{"compound": "amorphous SiO2 with 4.1 OH/nm²", "system": "band of the rock of CH3 bonded to C (mixed with the N-C stretch of CH2 bonded to C and N; the 3rd highest in wavenumber of 4 such; 2 modes per cell) at the reacting site after the step O-H* + Hf(NEtMe)4 → O-Hf(NEtMe)3* + HNEtMe, cell area 1.5 nm²", "method": "r2SCAN+rVV10", "remark": "not checked against measurements; one small patch, and a learned potential made the glass; the product may have lower forms", "IR band intensity per simulation cell (electric field along the surface normal) [km/mol]": 4.6}
{"compound": "Si(100)-(2×1), with one H on each dimer atom", "system": "band of the antisymmetric C-H stretch of CH3 bonded to N (the lower in wavenumber of 2 such; 5 modes per cell) at the reacting site after the step Si-H* + HfCp(NMe2)3 → Si-Hf(C5H5)(NMe2)2* + HNMe2, 1.2 nm² cell", "method": "DFT (PBEsol)", "remark": "not checked against measurements; the product may have lower forms", "IR band intensity per simulation cell (electric field along the surface normal) [km/mol]": 39}